Simulation summary

compound	case	theory	remark	+2/+1 trap level above the valence band edge of amorphous La2O3 [eV]
missing O atom near the interface of amorphous La2O3 with amorphous SiO2	0.8 Å from interface 2 in a-La2O3, coordinated by 3 La and 1 Si	r2SCAN meta-GGA	one site in one model; the defect moves or rebonds away from this site; a nearby site is lower; a lower state of another sort isn't counted; not converged with the cell's size; a lower structure may be missing; the same calculation in HSE06 missed its lab check	0.79